Calculated properties

Within r²SCAN molecular dynamics, the recoil ejection of HfF5 from the surface of reconstructed bare monoclinic HfO2(001) with O then replaced by 2 F at 8.5 per nm² (kick along the outward normal to the group HfF5 as a whole with ligands that it shared with its neighbours, which has 1 Hf-O, 1 Hf-F and 5 F-Hf bonds to the surface and whose Hf lies 1.57 Å below the highest atom, 1.06 nm² cell at 0 K) (remark: not checked against measurements; may be off, as the trajectory didn't conserve energy well) is found to have a kinetic energy left in the outward centre-of-mass motion of HfF4 once free of the surface, estimated for a recoil of 9.425 eV of 0.22 eV.